First-principles data

Task: estimate the r2SCAN+rVV10 result for BaSnSb (No. 187).
Answer: V<sub>zz</sub>(Ba) 1.17 ×10²¹ V/m², Ba quadrupolar asymmetry parameter η<sub>Q</sub> 0.00, Ba NQCC (absolute value) 6.67 MHz, Ba NQR frequency ν<sub>NQR</sub> (highest line) 3.33 MHz, V<sub>zz</sub>(Sn) -15.7 ×10²¹ V/m² and Sn quadrupolar asymmetry parameter η<sub>Q</sub> 0.00

Q: What does DFT-r2SCAN give for KNa<sub>2</sub>AlH<sub>6</sub> (No. 146)?
A: The V<sub>zz</sub>(K) is 2.73 ×10²¹ V/m², the K quadrupolar asymmetry parameter η<sub>Q</sub> is 0.00, the K NQCC (absolute value) is 3.98 MHz, the K NQR frequency ν<sub>NQR</sub> (highest line) is 1.99 MHz, the V<sub>zz</sub>(Al) is -0.02 ×10²¹ V/m² and the Al quadrupolar asymmetry parameter η<sub>Q</sub> is 0.00.

Q: What does DFT-r2SCAN give for Sc9ZrIn2 (P4/mmm)?
A: The V<sub>zz</sub>(Zr) is 2.74 ×10²¹ V/m², the Zr quadrupolar asymmetry parameter η<sub>Q</sub> is 0.00, the Zr NQCC (absolute value) is 11.6 MHz, the Zr NQR frequency ν<sub>NQR</sub> (highest line) is 3.49 MHz, the V<sub>zz</sub>(In) is 4.13 ×10²¹ V/m² and the In quadrupolar asymmetry parameter η<sub>Q</sub> is 0.00.

Task: estimate the r2SCAN+rVV10 result for AgC<sub>3</sub>N<sub>2</sub>H<sub>6</sub>S (No. 2).
Answer: V<sub>zz</sub>(Ag) -9.65 ×10²¹ V/m², Ag quadrupolar asymmetry parameter η<sub>Q</sub> 0.80, V<sub>zz</sub>(S) 20.4 ×10²¹ V/m², S quadrupolar asymmetry parameter η<sub>Q</sub> 0.23, S NQCC (absolute value) 34.2 MHz and S NQR frequency ν<sub>NQR</sub> (highest line) 17.3 MHz

Q: What does DFT-r2SCAN give for Ag2AlSnS4 (I-4)?
A: The V<sub>zz</sub>(Al) is 0.20 ×10²¹ V/m², the Al quadrupolar asymmetry parameter η<sub>Q</sub> is 0.00, the Al NQCC (absolute value) is 0.701 MHz, the Al NQR frequency ν<sub>NQR</sub> (highest line) is 0.210 MHz, the V<sub>zz</sub>(Sn) is -2.52 ×10²¹ V/m² and the Sn quadrupolar asymmetry parameter η<sub>Q</sub> is 0.00.

Task: estimate the r2SCAN+U result for MnZr4(PO4)6 (R-3).
Answer: V<sub>zz</sub>(Mn) -3.49 ×10²¹ V/m², Mn quadrupolar asymmetry parameter η<sub>Q</sub> 0.00, Mn NQCC (absolute value) 27.8 MHz, Mn NQR frequency ν<sub>NQR</sub> (highest line) 8.35 MHz, V<sub>zz</sub>(P) -1.59 ×10²¹ V/m² and P quadrupolar asymmetry parameter η<sub>Q</sub> 0.51

Task: estimate the r2SCAN+U+rVV10 result for Zn-kapellasite (Cu<sub>3</sub>Zn(OH)<sub>6</sub>Cl<sub>2</sub>).
Answer: V<sub>zz</sub>(Cu) -15.1 ×10²¹ V/m², Cu quadrupolar asymmetry parameter η<sub>Q</sub> 0.12, Cu NQCC (absolute value) 80.1 MHz, Cu NQR frequency ν<sub>NQR</sub> (highest line) 40.1 MHz, V<sub>zz</sub>(Zn) 4.22 ×10²¹ V/m² and Zn quadrupolar asymmetry parameter η<sub>Q</sub> 0.00

Task: estimate the DFT-r2SCAN result for boron carbide (B<sub>13</sub>C<sub>2</sub>).
Answer: V<sub>zz</sub>(C) -1.16 ×10²¹ V/m² and C quadrupolar asymmetry parameter η<sub>Q</sub> 0.00